First-principles data

Ti(C6H6)2 on Si-terminated C54 TiSi2(111) with 8.8 preadsorbed Si atoms per nm², periodic surface cell of 1.82 square nanometres
functional: rev-vdW-DF2
remark: the search may have missed a lower arrangement of the layer
minimum bond length from adsorbed-species titanium to surface silicon: 2.74 Å
longest titanium-carbon bond length in the adsorbate: 2.41 Å
longest intra-adsorbate C-C bond length: 1.43 Å